Simulation summary

With r²SCAN ΔSCF, we obtain for the point defect As(O) in alpha-aluminum oxide (charge +1, atom: Al with 4 O at 1.73 to 2.21 Å and 1 As at 2.21 Å, 2.2 Å from the defect) (remark: such values missed their lab check, which had only other elements) an Al 2p core-level shift (CLS) referenced to the ideal bulk crystal of -0.40 eV, an initial-state Al 2p binding-energy shift with respect to the pristine crystal of -0.06 eV and a final-state relaxation contribution to the Al 2p BE shift from the perfect-lattice value of -0.34 eV.
Calculations on interstitial H next to interstitial N in wurtzite AlN (P63mc) (charge -2, atom: Al with 1 H at 1.76 Å and 4 N at 1.79 to 1.98 Å, 1.8 Å from the defect) with PBEsol ΔSCF on r²SCAN geometries (remark: such values missed their lab check, which had only other elements) yield an Al 2p core-level shift (CLS) referenced to the ideal bulk crystal of -1.69 eV.